First-principles data

Within PBEsol, CaGdSeS (space group P4mm) (remark: not the ground state) is found to have a ρ_calc of 5.579 g/cm³, an average nearest-neighbor distance ⟨dNN⟩ of 2.787 Å, a cell parameter a of 4.019 Å, a lattice parameter c of 11.37 Å and an average distance from the Gd site to its 6 nearest neighbors of 2.842 Å.

Within r2SCAN, CdMg₂SeTe₄Zn₂ (space group Cm, No. 8) is found to have a ρ_calc of 4.794 g/cm³, an average nearest-neighbor distance ⟨dNN⟩ of 2.655 Å, a cell parameter a of 36.16 Å, a b of 4.410 Å, a lattice parameter c of 7.671 Å and an angle β between the conventional lattice vectors a and c of 93.75 degrees.

Within r2SCAN, As₂B₅NSb₂ (space group R3m, No. 160) is found to have a ρ_calc of 5.433 g/cm³, an average nearest-neighbor distance ⟨dNN⟩ of 1.970 Å, a cell parameter a of 3.434 Å, a lattice parameter c of 41.43 Å and a first-shell ⟨d⟩ at the B site of 2.081 Å.

In4AsSb3 (space group Pmm2) was studied in r2SCAN, where its ρ_calc equals 5.574 g/cm³ and its average nearest-neighbor distance ⟨dNN⟩ equals 2.748 Å.

Within r2SCAN, Hf₃Ir₂Mn₃Ru₄ (space group P4/mmm, No. 123) is found to have a ρ_calc of 13.37 g/cm³, an average nearest-neighbor distance ⟨dNN⟩ of 2.708 Å, a cell parameter a of 4.379 Å, a lattice parameter c of 9.644 Å and an average distance from the Mn site to its 8 nearest neighbors of 2.716 Å.

Within PBEsol, OPSiV (space group Pmc2₁, No. 26) (remark: not the ground state) is found to have a ρ_calc of 3.861 g/cm³, an average nearest-neighbor distance ⟨dNN⟩ of 1.979 Å, a cell parameter a of 3.364 Å, a b of 6.763 Å, a lattice parameter c of 4.765 Å and an average distance from the V site to its 5 nearest neighbors of 2.381 Å.

Mo₃S₄Te₂ (space group P3̄m1, No. 164) was studied in r2SCAN+rVV10, where its ρ_calc equals 6.092 g/cm³, its average nearest-neighbor distance ⟨dNN⟩ equals 2.490 Å, its cell parameter a equals 3.307 Å, its lattice parameter c equals 19.31 Å and its first-shell ⟨d⟩ at the Mo site equals 2.415 Å.

Hf3NbN4 (space group Fmmm) was studied in r2SCAN, where its ρ_calc equals 12.53 g/cm³, its average nearest-neighbor distance ⟨dNN⟩ equals 2.217 Å, its cell parameter a equals 6.397 Å, its b equals 8.995 Å and its lattice parameter c equals 12.61 Å.

Al₂Ge₄Mn₆Sc (space group P6̄m2, No. 187) (spins antiparallel between neighbouring (101̄1) planes) was studied in PBEsol, where its ρ_calc equals 6.897 g/cm³ and its average nearest-neighbor distance ⟨dNN⟩ equals 2.502 Å.

Within r2SCAN, Au₄MgScZn₂ (space group R3̄m, No. 166) (ordered R3̄m structure with 50% unlike-atom pairs) is found to have a ρ_calc of 12.01 g/cm³, an average nearest-neighbor distance ⟨dNN⟩ of 2.735 Å, a cell parameter a of 4.549 Å and a lattice parameter c of 45.75 Å.

Within PBEsol, Mn₃SiTe₄ (space group I4̄2m, No. 121) (remark: not the ground state) is found to have a ρ_calc of 5.100 g/cm³, an average nearest-neighbor distance ⟨dNN⟩ of 2.635 Å, a cell parameter a of 6.139 Å, a lattice parameter c of 12.15 Å and an average distance from the Mn site to its 4 nearest neighbors of 2.659 Å.

Ir₂Sc₂Zn (space group Immm, No. 71) was studied in r2SCAN, where its ρ_calc equals 10.19 g/cm³, its average nearest-neighbor distance ⟨dNN⟩ equals 2.621 Å, its cell parameter a equals 4.069 Å, its b equals 5.665 Å, its lattice parameter c equals 7.632 Å and its first-shell ⟨d⟩ at the Ir site equals 2.547 Å.